DFT (PBEsol) run on MgTi₄O₈ in R3̄m finished: mean atomic volume = 11 Å³/atom
PBE+D3(BJ) run on WMo₂ReS₈ in P3m1, biaxially strained by +0.75% in the (0001) plane finished: mean density of states in a window of roughly ±0.4 eV centred on EF = 0.261 states/eV per atom, DOS spin polarization near EF = 15.00 %, maximum site-projected spin moment = 0.328 μB, E_strained − E_unstrained = 0.664 meV/atom, mean biaxial stress (tension positive) = 1.394 GPa